Computed values

Within MACE-MPA-0 (machine-learned potential), Ag<sub>4</sub>ScTi<sub>3</sub> (space group I4mm, No. 107) is found to have a bulk modulus of 108 GPa.

Within PBEsol, In2Au4PBi (space group I4/mmm) is found to have a bulk modulus of 88 GPa.

CaO<sub>8</sub>Sn<sub>2</sub>Sr<sub>3</sub> (space group Pm, No. 6) was studied in HSE06, where its bulk modulus equals 118 GPa.

Within PBE0, BaFeO<sub>6</sub>SrTa (space group F-43m, No. 216) (remark: not the ground state) is found to have a bulk modulus of 174 GPa.